Relaxed structures from a DFT study of interstitial O near the interface of amorphous HfO2 on amorphous Al2O3

They can include metastable forms and reference structures, such as a clean host or a free molecule. Learned potentials proposed many of the starting structures, and made any amorphous part.

A periodic cell (Al52Hf40O159, charge +2, net moment 2 μB), relaxed in r2SCAN:
251
Lattice="11 0 0 0 11 0 0 0 23.3476" pbc="T T T"
Al 3.334 7.155 0.045
O 0.768 4.512 0.144
Hf 0.078 6.556 0.213
Hf 1.192 9.496 0.361
O 2.431 0.164 0.548
Hf 4.705 2.302 0.462
O 9.687 3.1 0.533
O 3.785 5.443 0.546
O 7.123 7.241 0.659
Hf 8.186 1.855 0.823
Hf 4.541 9.993 0.973
O 10.088 8.235 1.12
Hf 8.102 8.927 1.078
O 1.711 7.591 1.252
O 4.437 7.815 1.35
O 8.594 10.976 1.45
O 7.544 4.966 1.6
O 0.984 1.926 1.677
Hf 5.432 5.809 1.821
O 6.337 9.796 1.792
O 4.455 1.124 2.012
O 5.114 3.747 1.976
Hf 0.105 3.764 2.119
O 10.291 5.713 2.051
O 0.905 9.823 2.377
Hf 2.363 0.691 2.726
O 7.125 1.767 2.674
O 3.474 9.918 2.673
O 1.736 4.364 2.964
Hf 2.997 7.981 3.11
Hf 10.801 8.136 3.074
O 8.494 9.006 3.139
Hf 7.403 10.85 3.331
Hf 8.486 5.262 3.355
O 4.025 6.272 3.359
O 9.588 3.479 3.513
O 6.657 6.464 3.489
Hf 5.313 2.603 3.683
O 1.336 7.026 3.785
O 3.49 1.787 4.099
O 9.511 6.95 4.186
O 7.123 3.962 4.335
O 8.988 0.478 4.447
O 1.284 0.782 4.418
Hf 2.621 5.135 4.502
O 4.523 4.216 4.585
Hf 7.569 7.96 4.724
O 6.402 9.733 4.724
O 10.899 9.021 4.924
Hf 8.439 2.442 4.983
O 3.311 8.441 5.016
O 6.484 1.569 5.205
Hf 10.783 10.984 5.401
O 1.938 3.479 5.496
Hf 5.826 5.566 5.461
O 7.879 6.021 5.643
O 5.883 7.564 5.893
Hf 2.64 1.518 6.01
O 4.218 0.197 6.061
O 10.325 1.947 6.078
O 10.247 5.098 6.134
Hf 10.673 7.157 6.073
Hf 4.728 9.245 6.067
O 1.513 6.03 6.154
O 8.642 8.652 6.214
O 4.04 5.736 6.635
O 4.285 2.695 6.756
O 1.434 10.908 6.796
O 8.3 3.157 6.85
Hf 0.899 4.146 7.035
Hf 5.666 1.248 7.224
O 6.388 4.859 7.293
Hf 8.512 5.093 7.346
O 1.024 8.139 7.39
O 9.933 10.608 7.382
O 7.759 0.849 7.573
Hf 7.947 9.855 7.583
Hf 2.679 6.942 7.723
O 5.925 10.14 7.704
O 1.656 2.343 7.78
O 9.663 6.969 7.823
O 3.819 8.648 7.938
Hf 9.534 1.752 7.974
Hf 4.646 4.187 8.064
O 10.32 3.773 8.338
Hf 0.645 9.898 8.324
O 2.241 4.985 8.375
O 3.885 0.787 8.588
O 5.901 2.619 8.868
O 0.022 0.8 9.359
O 8.497 5.442 9.395
O 8.434 9.287 9.39
Hf 4.31 10.059 9.496
Hf 2.172 1.558 9.575
O 3.544 3.177 9.634
O 4.629 5.641 9.578
O 2.09 10.352 9.703
Hf 9.396 7.356 9.83
O 8.988 2.26 9.896
O 2.548 6.995 9.881
O 0.079 8.57 9.946
O 5.814 8.589 10.043
Hf 9.846 4.113 10.239
O 5.858 0.124 10.435
O 1.067 3.873 10.541
Hf 2.799 4.923 10.451
Hf 5.238 2.174 10.774
Hf 4.543 7.294 10.784
O 6.819 4.283 10.889
O 10.388 6.013 11.009
Hf 7.248 9.743 11.064
O 3.566 1.159 11.197
O 3.538 9.024 11.23
Hf 10.146 1.021 11.262
O 8.264 7.834 11.446
Hf 1.427 9.043 11.411
O 1.187 1.528 11.627
O 7.82 4.182 11.574
O 8.267 0.362 11.738
O 4.495 3.895 11.813
O 10.145 2.996 11.991
O 10.911 10.211 12.066
Al 0.883 3.285 12.228
O 3.337 6.087 12.213
O 5.896 6.595 12.187
O 6.358 2.041 12.586
Al 2.659 1.212 12.741
Al 10.633 6.217 12.725
O 0.933 7.515 12.802
Al 5.006 5.205 12.871
Al 7.372 7.326 12.926
O 6.851 9.145 12.985
O 0.736 4.89 13.115
O 2.039 10.454 13.237
Al 8.006 1.4 13.255
O 2.2 2.934 13.388
O 8.899 6.078 13.384
O 9.817 0.917 13.576
Al 2.407 6.779 13.604
O 4.137 0.696 13.7
O 6.439 4.544 13.915
Al 0.249 10.755 13.865
Al 5.554 1.604 14.121
O 3.411 8.187 14.071
O 8.563 2.898 14.193
Al 8.169 4.599 14.195
Al 3.516 10.041 14.295
O 6.964 0.535 14.501
O 4.44 5.735 14.525
Al 6.776 9.773 14.642
Al 1.514 4.135 14.707
O 6.725 7.3 14.735
O 0.813 1.232 14.918
Al 10.166 2.194 14.887
Al 4.833 7.536 15.02
O 1.962 5.894 15.101
O 5.122 9.488 15.247
O 10.714 9.686 15.172
O 10.787 3.878 15.321
Al 5.406 4.507 15.362
O 5.211 2.721 15.516
O 8.127 9.233 15.656
O 3.039 10.825 15.822
O 8.349 5.222 15.874
Al 8.121 7.396 15.949
O 2.369 3.229 16.011
Al 2.156 1.37 16.056
O 9.917 7.118 16.126
O 9.55 1.271 16.266
Al 9.248 10.463 16.372
Al 10.214 5.23 16.455
Al 0.011 8.501 16.474
O 4.246 7.278 16.67
Al 2.283 6.304 16.846
O 5.845 4.921 17.013
O 1.581 7.967 17.143
Al 4.277 10.307 17.061
Al 5.509 2.318 17.289
O 7.225 2.876 17.444
O 0.695 5.56 17.36
O 5.346 0.639 17.543
Al 7.628 4.707 17.454
O 7.314 7.159 17.521
O 7.999 0.027 17.645
Al 8.517 1.7 17.603
O 10.316 9.733 17.611
O 2.515 1.562 17.756
Al 2.531 3.396 17.808
Al 5.553 7.577 17.828
O 3.17 5.174 17.93
O 9.55 4.421 17.956
O 5.46 9.285 17.986
O 2.913 10.086 18.238
O 4.396 3.157 18.467
Al 4.864 4.969 18.55
Al 6.738 10.338 18.649
Al 2.069 8.673 18.706
O 1.138 3.551 18.934
Al 0.157 5.066 19.041
O 9.159 2.083 19.167
O 7.619 5.171 19.175
O 5.273 6.587 19.219
Al 10.656 10.402 19.23
Al 2.657 0.526 19.284
Al 7.977 7.042 19.316
O 0.824 0.661 19.53
O 9.7 6.948 19.507
O 7.557 8.924 19.482
Al 8.818 3.867 19.645
O 0.64 9.02 19.675
O 1.099 6.281 19.982
O 3.03 7.944 19.964
O 6.681 0.459 20.121
Al 0.954 2.325 20.2
O 2.711 2.011 20.313
O 5.335 4.45 20.323
Al 3.947 3.215 20.448
O 9.432 10.791 20.405
Al 8.259 1.286 20.549
Al 10.983 7.59 20.463
O 10.284 4.253 20.561
O 3.76 10.668 20.564
Al 2.677 6.335 20.804
O 7.829 3.053 20.886
Al 5.728 6.121 21.022
O 7.247 7.049 21.034
O 2.955 4.553 21.137
Al 7.223 8.798 21.204
Al 3.957 8.91 21.167
Al 5.269 0.333 21.283
O 5.053 2.264 21.461
O 5.632 9.406 21.589
Al 6.381 3.508 21.675
O 4.315 6.986 21.738
O 0.464 2.415 21.919
O 0.097 8.109 22.168
Al 9.551 10.649 22.154
O 8.501 1.043 22.325
Al 10.388 3.873 22.362
O 6.406 5.123 22.443
O 8.392 9.327 22.432
O 1.955 6.368 22.465
O 9.463 5.547 22.729
O 3.107 8.96 22.819
Al 2.523 4.566 22.923
O 0.098 10.964 22.899
O 5.19 0.417 23.057
O 2.831 2.801 23.245
Al 1.348 1.545 23.279
O 6.637 2.74 23.324
Al 7.808 5.738 23.344

A periodic cell (Al52Hf40O159), relaxed in r2SCAN:
251
Lattice="11 0 0 0 11 0 0 0 23.3476" pbc="T T T"
Al 7.804 5.74 0.001
Al 3.324 7.168 0.049
O 0.771 4.52 0.153
Hf 0.071 6.566 0.234
Hf 1.199 9.514 0.362
O 2.429 0.179 0.536
Hf 4.716 2.295 0.462
O 9.685 3.102 0.526
O 3.775 5.458 0.551
O 7.135 7.261 0.634
Hf 8.187 1.854 0.804
Hf 4.542 9.995 0.992
O 10.085 8.248 1.134
Hf 8.095 8.949 1.082
O 1.727 7.611 1.231
O 4.44 7.823 1.352
O 8.607 10.986 1.433
O 7.516 4.987 1.607
O 0.996 1.952 1.678
Hf 5.411 5.815 1.841
O 6.338 9.813 1.81
O 4.439 1.123 2.013
O 5.098 3.751 1.962
O 10.25 5.69 2.033
Hf 0.099 3.784 2.15
O 0.886 9.882 2.36
O 7.087 1.771 2.607
Hf 2.359 0.721 2.745
O 3.446 9.927 2.668
O 1.685 4.408 3.046
Hf 2.977 7.99 3.131
Hf 10.757 8.255 3.113
O 8.504 9.045 3.148
Hf 8.48 5.289 3.367
O 4 6.284 3.374
Hf 7.406 10.897 3.362
O 9.576 3.502 3.531
O 6.643 6.504 3.475
Hf 5.31 2.618 3.688
O 1.281 7.119 3.791
O 3.473 1.84 4.103
O 9.513 6.984 4.179
O 7.104 3.976 4.318
O 9.008 0.533 4.437
O 1.284 0.833 4.432
O 4.52 4.237 4.577
Hf 2.615 5.146 4.601
Hf 7.568 7.987 4.734
O 6.422 9.762 4.735
Hf 8.43 2.481 5.023
O 3.312 8.475 5.015
O 10.859 9.104 4.952
O 6.504 1.559 5.139
Hf 5.812 5.605 5.443
Hf 10.791 0.064 5.452
O 1.917 3.527 5.59
O 7.877 6.028 5.599
O 5.869 7.594 5.88
O 4.224 0.234 6.033
Hf 2.655 1.574 6.066
O 10.311 2.008 6.121
Hf 10.686 7.191 6.088
Hf 4.714 9.288 6.099
O 10.234 5.125 6.151
O 1.489 6.074 6.178
O 8.633 8.642 6.244
O 3.998 5.74 6.611
O 4.325 2.744 6.735
O 1.438 10.969 6.806
O 8.259 3.21 6.861
Hf 0.828 4.181 7.151
Hf 5.665 1.279 7.268
O 6.402 4.949 7.27
Hf 8.506 5.148 7.368
O 1.018 8.21 7.383
O 9.94 10.642 7.404
O 7.771 0.882 7.504
Hf 7.961 9.89 7.59
O 5.941 10.176 7.697
O 1.643 2.395 7.824
Hf 2.66 7.007 7.773
O 9.686 6.959 7.839
O 3.812 8.724 7.934
Hf 9.511 1.81 8.031
Hf 4.702 4.239 8.06
O 2.105 5.095 8.441
Hf 0.67 9.97 8.369
O 3.887 0.839 8.539
O 10.176 3.842 8.463
O 5.981 2.672 8.824
O -0.001 0.859 9.373
O 8.282 5.565 9.4
O 8.427 9.313 9.392
O 4.556 5.774 9.497
Hf 4.318 10.169 9.546
O 3.677 3.263 9.556
Hf 2.203 1.714 9.673
O 2.097 10.427 9.739
Hf 9.403 7.353 9.842
O 8.832 2.161 9.926
O 2.495 7.18 9.871
O 0.068 8.598 9.924
O 5.794 8.675 10.059
O 5.897 0.224 10.412
Hf 9.305 4.09 10.4
O 1.384 3.59 10.532
Hf 2.821 4.96 10.472
Hf 5.378 2.372 10.816
Hf 4.513 7.362 10.811
O 10.359 5.899 10.954
Hf 7.239 9.783 11.063
O 3.633 1.29 11.201
Hf 10.161 0.986 11.284
O 3.564 9.123 11.272
O 6.551 4.216 11.379
O 8.303 7.88 11.449
Hf 1.457 9.001 11.396
O 1.19 1.41 11.693
O 8.274 0.356 11.794
O 4.252 3.944 11.821
O 10.215 2.989 11.924
O 7.909 4.135 11.911
O 3.252 6.235 12.087
O 10.909 10.156 12.063
Al 0.945 3.225 12.195
O 5.89 6.672 12.2
Al 2.701 1.164 12.733
O 6.337 1.97 12.679
Al 5.359 5.024 12.681
Al 10.669 6.178 12.669
O 0.925 7.488 12.793
Al 7.401 7.355 12.903
O 0.815 4.86 13.044
O 6.854 9.162 12.983
Al 8.011 1.379 13.303
O 2.044 10.402 13.254
O 2.179 2.836 13.442
O 8.972 6.136 13.404
O 9.861 0.891 13.576
Al 2.437 6.718 13.572
O 4.154 0.604 13.695
Al 0.273 10.714 13.854
O 6.47 4.472 14.001
Al 8.205 4.524 13.967
O 3.408 8.148 14.073
Al 5.552 1.504 14.175
O 8.615 2.839 14.24
Al 3.517 9.981 14.299
O 4.45 5.677 14.359
O 6.992 0.482 14.575
Al 1.554 4.087 14.677
O 6.736 7.283 14.7
Al 6.786 9.711 14.663
Al 10.207 2.148 14.898
Al 4.846 7.43 14.932
O 0.819 1.165 14.973
O 1.984 5.848 15.086
O 10.724 9.646 15.166
O 10.838 3.84 15.291
Al 5.324 4.461 15.314
O 5.125 9.447 15.266
O 5.164 2.656 15.527
O 8.155 9.162 15.649
O 8.384 5.194 15.793
O 3.058 10.797 15.827
Al 8.159 7.29 15.884
O 2.397 3.208 16.02
Al 2.18 1.343 16.056
O 9.954 7.077 16.133
O 9.571 1.22 16.271
Al 10.229 5.188 16.403
Al 9.261 10.411 16.352
Al 0.027 8.464 16.461
O 4.269 7.188 16.603
Al 2.298 6.264 16.823
O 5.825 4.871 16.965
Al 4.293 10.258 17.041
O 1.601 7.931 17.139
Al 5.507 2.281 17.284
O 0.71 5.517 17.342
O 7.225 2.837 17.416
Al 7.629 4.674 17.36
O 7.326 7.112 17.47
O 5.354 0.595 17.564
Al 8.512 1.654 17.574
O 10.333 9.699 17.605
O 7.998 10.982 17.626
O 2.526 1.541 17.763
Al 2.533 3.377 17.808
Al 5.567 7.526 17.758
O 9.566 4.385 17.921
O 3.178 5.148 17.941
O 5.455 9.229 17.974
O 2.92 10.058 18.236
O 4.408 3.128 18.476
Al 4.887 4.941 18.528
Al 6.725 10.308 18.622
Al 2.068 8.647 18.7
O 1.14 3.528 18.94
Al 0.148 5.042 19.014
O 9.155 2.05 19.139
O 7.609 5.135 19.101
O 5.288 6.568 19.182
Al 10.66 10.376 19.218
Al 2.667 0.503 19.277
Al 7.971 7.009 19.265
O 0.831 0.634 19.536
O 9.693 6.916 19.491
O 7.565 8.9 19.452
Al 8.806 3.84 19.595
O 0.639 8.989 19.674
O 1.09 6.253 19.976
O 3.028 7.923 19.962
O 6.682 0.43 20.106
Al 0.96 2.301 20.201
O 2.714 1.99 20.317
O 5.33 4.444 20.318
Al 3.947 3.202 20.44
O 9.434 10.77 20.392
Al 8.254 1.268 20.522
O 10.258 4.231 20.545
Al 10.971 7.559 20.458
O 3.768 10.651 20.558
O 7.806 3.032 20.836
Al 2.669 6.318 20.796
Al 5.728 6.116 21.002
O 7.253 7.027 20.995
O 2.956 4.54 21.14
Al 7.237 8.776 21.176
Al 3.968 8.891 21.159
Al 5.278 0.313 21.277
O 5.056 2.249 21.45
O 5.646 9.387 21.563
Al 6.381 3.503 21.655
O 4.32 6.978 21.73
O 0.476 2.423 21.92
Al 9.547 10.642 22.142
O 0.073 8.09 22.162
O 8.502 1.043 22.299
Al 10.387 3.883 22.358
O 6.419 5.12 22.422
O 8.383 9.325 22.424
O 1.953 6.371 22.457
O 9.461 5.55 22.726
O 3.118 8.967 22.809
Al 2.523 4.574 22.925
O 0.093 10.96 22.884
O 5.199 0.402 23.054
O 2.845 2.812 23.249
Al 1.36 1.566 23.286
O 6.638 2.744 23.301

A periodic cell (Al52Hf40O159, charge -1, net moment 1 μB), relaxed in r2SCAN:
251
Lattice="11 0 0 0 11 0 0 0 23.3476" pbc="T T T"
Al 7.806 5.729 0.026
Al 3.335 7.182 0.026
O 0.784 4.534 0.165
Hf 0.072 6.573 0.288
Hf 1.221 9.528 0.33
Hf 4.723 2.301 0.441
O 2.445 0.191 0.519
O 9.684 3.09 0.528
O 3.797 5.473 0.524
O 7.113 7.253 0.636
Hf 8.186 1.841 0.796
Hf 4.527 10.007 0.991
Hf 8.056 8.952 1.083
O 1.764 7.635 1.17
O 10.025 8.212 1.17
O 4.441 7.848 1.336
O 8.619 10.979 1.436
O 7.493 4.976 1.618
O 1.019 1.96 1.689
O 6.324 9.844 1.817
O 5.082 3.761 1.947
Hf 5.376 5.838 1.869
O 4.427 1.143 2.005
O 10.196 5.627 2.021
Hf 0.094 3.783 2.178
O 0.856 9.918 2.319
O 7.064 1.765 2.571
O 3.419 9.94 2.662
Hf 2.37 0.751 2.774
O 1.658 4.454 3.058
Hf 2.888 8.004 3.099
Hf 10.637 8.446 3.16
O 8.446 9.067 3.171
O 3.9 6.286 3.313
Hf 8.46 5.277 3.367
Hf 7.394 10.918 3.401
O 6.605 6.472 3.503
O 9.574 3.486 3.554
Hf 5.315 2.634 3.654
O 1.132 7.268 3.691
O 3.491 1.874 4.122
O 9.434 6.996 4.167
O 7.116 3.961 4.347
O 9.006 0.57 4.473
O 1.297 0.84 4.461
O 4.558 4.247 4.587
Hf 2.656 5.128 4.63
Hf 7.481 7.949 4.741
O 6.377 9.75 4.73
O 3.225 8.483 4.99
O 10.772 9.196 5.013
O 6.501 1.528 5.086
Hf 8.425 2.511 5.066
Hf 10.805 0.137 5.532
O 1.928 3.494 5.56
Hf 5.754 5.559 5.637
O 7.784 6.046 5.724
O 5.782 7.585 5.878
O 4.222 0.249 5.958
O 1.377 6.062 6.022
O 10.088 5.096 6.092
Hf 10.585 7.186 6.064
Hf 4.645 9.279 6.058
Hf 2.684 1.62 6.151
O 10.314 2.103 6.188
O 8.592 8.614 6.23
O 3.856 5.828 6.491
O 1.427 0.032 6.862
O 4.377 2.822 6.915
O 8.132 3.194 6.911
Hf 0.664 4.141 6.999
Hf 5.665 1.222 7.15
O 0.955 8.211 7.319
O 7.754 0.846 7.436
O 6.324 5.011 7.506
Hf 8.465 5.13 7.477
O 9.924 10.642 7.465
Hf 7.939 9.854 7.574
Hf 2.612 6.983 7.678
O 5.903 10.139 7.654
O 1.634 2.478 7.83
O 9.649 6.923 7.84
O 3.72 8.74 7.876
Hf 9.431 1.817 8.094
O 3.779 0.76 8.431
O 10.103 3.827 8.408
O 1.512 5.356 8.381
Hf 0.671 9.905 8.405
Hf 4.889 4.048 8.56
O 5.944 2.322 8.872
O 4.138 5.906 9.256
O 8.362 9.203 9.345
O 0.057 0.876 9.382
O 8.387 5.493 9.518
Hf 4.295 10.056 9.495
Hf 2.217 1.614 9.582
O 3.233 3.49 9.734
O 2.124 10.36 9.763
O 2.3 7.331 9.906
Hf 9.435 7.36 9.859
O 8.85 2.208 9.97
O 5.743 8.512 9.99
O 10.992 8.7 9.953
O 5.966 0.035 10.337
Hf 2.223 5.229 10.256
Hf 9.61 4.077 10.506
O 0.764 3.894 10.629
O 5.802 4.071 10.58
Hf 4.485 7.199 10.826
Hf 5.62 2.012 10.887
O 3.784 1.234 10.98
O 10.473 6.088 11.033
Hf 7.247 9.624 11.059
Hf 10.256 0.846 11.289
O 3.642 9.014 11.272
O 8.35 7.867 11.484
Hf 1.554 8.939 11.487
O 1.458 1.579 11.644
O 8.421 0.124 11.726
Al 6.612 4.834 11.891
O 8.334 4.518 12.044
O 3.155 5.944 11.959
O 6.104 6.527 11.972
O 10.152 2.673 12.093
O 0.037 10.183 12.091
Al 0.812 3.237 12.289
O 6.753 1.887 12.517
Al 3.106 1.709 12.617
Al 10.63 6.297 12.792
O 1.066 7.389 12.831
O 4.556 2.852 12.858
Al 7.424 7.355 12.956
O 6.776 9.085 12.99
O 0.407 4.779 13.233
Al 8.196 1.235 13.337
O 2.011 9.986 13.367
O 4.197 0.455 13.463
O 2.133 3.079 13.463
O 8.962 6.422 13.638
Al 2.639 6.566 13.586
O 9.858 0.688 13.721
O 6.53 4.505 13.672
Al 5.578 1.484 13.911
Al 0.392 10.623 13.916
Al 8.292 4.484 13.956
O 3.649 8.023 13.987
Al 4.927 4.015 14.2
O 8.662 2.778 14.295
O 4.194 5.571 14.334
Al 3.565 9.923 14.25
O 6.991 0.441 14.468
O 6.657 7.192 14.699
Al 6.733 9.704 14.664
Al 1.421 4.145 14.771
O 0.88 1.193 14.887
Al 10.228 2.072 14.948
Al 4.866 7.114 14.942
O 1.857 5.891 15.113
O 10.756 9.596 15.241
O 5.209 2.595 15.312
O 5.118 9.577 15.348
O 10.799 3.759 15.512
O 8.154 9.106 15.565
O 3.103 10.908 15.735
O 8.383 5.142 15.798
Al 8.166 7.234 15.78
Al 2.196 1.389 16.024
O 2.399 3.254 16.033
O 9.932 7.043 16.224
O 9.672 1.13 16.337
Al 9.282 10.331 16.317
Al 10.212 5.21 16.457
Al 0.028 8.412 16.524
O 4.277 7.124 16.616
Al 2.295 6.261 16.834
Al 4.352 10.383 16.94
O 5.706 4.601 17.039
Al 5.5 2.502 17.109
Al 7.429 4.594 17.2
O 1.614 7.918 17.169
O 7.308 2.793 17.319
O 0.691 5.523 17.401
O 7.304 7.115 17.412
O 5.34 0.764 17.522
Al 8.514 1.574 17.537
O 7.964 10.926 17.547
Al 5.558 7.582 17.737
O 10.287 9.631 17.653
O 2.417 1.557 17.752
Al 2.496 3.385 17.831
O 3.091 5.194 18.035
O 5.425 9.292 17.967
O 9.622 4.434 18.051
O 2.939 10.098 18.162
O 4.283 3.13 18.511
Al 4.803 4.951 18.494
Al 6.689 10.361 18.587
Al 2.123 8.687 18.68
O 7.797 5.099 18.934
O 1.115 3.525 18.998
O 9.157 1.99 19.115
Al 0.184 5.066 19.093
O 5.337 6.56 19.141
Al 2.674 0.513 19.234
Al 8.016 7.132 19.169
Al 10.673 10.358 19.224
O 7.56 8.943 19.41
O 9.714 6.994 19.501
O 0.832 0.619 19.561
Al 8.864 3.737 19.605
O 0.702 9.006 19.692
O 3.072 7.918 19.922
O 1.09 6.269 20.037
O 6.682 0.433 20.091
Al 0.985 2.268 20.233
O 2.724 1.962 20.342
O 5.416 4.441 20.261
Al 3.968 3.184 20.382
O 9.438 10.738 20.401
Al 8.253 1.228 20.515
Al -0.001 7.599 20.488
O 3.786 10.641 20.518
O 10.241 4.238 20.591
O 7.803 3.003 20.804
Al 2.704 6.321 20.779
O 7.279 7.023 20.888
Al 5.752 6.119 20.965
O 3.021 4.545 21.12
Al 7.25 8.772 21.139
Al 3.993 8.893 21.129
Al 5.276 0.318 21.258
O 5.065 2.258 21.436
O 5.667 9.387 21.54
Al 6.392 3.507 21.633
O 4.349 6.982 21.702
O 0.487 2.433 21.94
O 0.088 8.12 22.199
Al 9.546 10.623 22.153
O 8.491 1.023 22.292
Al 10.4 3.898 22.391
O 6.466 5.131 22.377
O 1.973 6.367 22.438
O 8.373 9.305 22.421
O 9.468 5.57 22.748
O 3.141 8.982 22.772
Al 2.538 4.591 22.906
O 0.089 10.968 22.883
O 5.196 0.403 23.038
O 2.854 2.83 23.244
Al 1.381 1.583 23.297
O 6.647 2.755 23.284
